Computed values

compound; symmetry; functional; result
CrB-type HfAl; Cmcm; DFT-r2SCAN; "elastic constant (C44) 72.7 GPa; elastic constant (C55) 137 GPa; elastic constant (C66) 76.4 GPa"
Ti5Pt2C3 (titanium platinum carbide); R-3m, No. 166; DFT-r2SCAN; "elastic constant (C11) 335 GPa; elastic constant (C12) 157 GPa; elastic constant (C13) 144 GPa; elastic constant (C33) 398 GPa; elastic constant (C44) 73.1 GPa; elastic constant (C14) 2.1 GPa"